DFT results

Within r2SCAN, Ta4MoSSe9 (R3m) (-1.2% isotropic strain within the (0001) plane) is found to have a calculated E_gap of 0.00 eV.
NbMo3SSe7 (Pm) was studied in vdW-DF2, where its calculated E_gap equals 0.00 eV.
Within DD-r²SCANH, CdI3 (C2) (+1.6% isotropic strain within the (100) plane) is found to have a calculated E_gap of 3.53 eV.
Within HSE06, CuBr3 (R-3m) (in the AgBr3 lattice) is found to have a calculated E_gap of 0.76 eV.